Calculated properties

We ran r²SCAN on an unsupported nanowire of diameter 0.84 nm with its axis along [2-1-10], made of hexagonal NbSi2 in No. 180 (18 atoms/cell, cell formula Nb6Si12) (remark: partly reconstructed from the ideal cut) and found that its mean bond-length relaxation (d_relaxed − d_ideal)/d_ideal from the ideal cut is -2.2 % and its maximum internuclear distance across the wire is 7.2 Å.
When a free-standing 0.95 nm diameter [111] nanowire of Al in Fm-3m (31 atoms per repeat) is calculated with r²SCAN, the mean bond-length relaxation (d_relaxed − d_ideal)/d_ideal from the ideal cut is -2.3 % and the maximum internuclear distance across the wire is 8.3 Å.
When an unsupported nanowire of diameter 0.42 nm with its axis along [100], made of cubic CoSi2 in No. 225 (6 atoms/cell, cell formula Co2Si4) is calculated with r²SCAN (remark: magnetic here, unlike the bulk, perhaps spuriously), the mean bond-length relaxation (d_relaxed − d_ideal)/d_ideal from the ideal cut is -3.0 % and the maximum internuclear distance across the wire is 2.6 Å.
We ran r²SCAN on a free-standing 0.96 nm diameter [110] nanowire of Rh in Fm-3m (14 atoms per repeat) (remark: magnetic here, unlike the bulk, perhaps spuriously) and found that its mean bond-length relaxation (d_relaxed − d_ideal)/d_ideal from the ideal cut is -1.4 % and its maximum internuclear distance across the wire is 7.9 Å.
When a free-standing 0.6 nm diameter [110] nanowire of Mo in Im-3m (8 atoms per repeat) is calculated with r²SCAN (remark: magnetic here, unlike the bulk, perhaps spuriously), the mean bond-length relaxation (d_relaxed − d_ideal)/d_ideal from the ideal cut is -5.7 % and the maximum internuclear distance across the wire is 4.8 Å.
When an unsupported nanowire of diameter 0.96 nm with its axis along [111], made of cubic RuAl in No. 221 (28 atoms/cell, cell formula Al14Ru14) is calculated with r²SCAN (remark: magnetic here, unlike the bulk, perhaps spuriously), the mean bond-length relaxation (d_relaxed − d_ideal)/d_ideal from the ideal cut is -1.5 % and the maximum internuclear distance across the wire is 8.5 Å.
We ran r²SCAN on an unsupported nanowire of diameter 0.56 nm with its axis along [0001], made of hexagonal Pd2Si in No. 189 (6 atoms/cell, cell formula Pd4Si2) (remark: partly reconstructed from the ideal cut) and found that its mean bond-length relaxation (d_relaxed − d_ideal)/d_ideal from the ideal cut is -0.1 % and its maximum internuclear distance across the wire is 3.9 Å.
We ran r²SCAN on a free-standing 0.62 nm diameter [2-1-10] nanowire of Ru in P63/mmc (6 atoms per repeat) (remark: magnetic here, unlike the bulk, perhaps spuriously) and found that its mean bond-length relaxation (d_relaxed − d_ideal)/d_ideal from the ideal cut is -3.4 % and its maximum internuclear distance across the wire is 4.6 Å.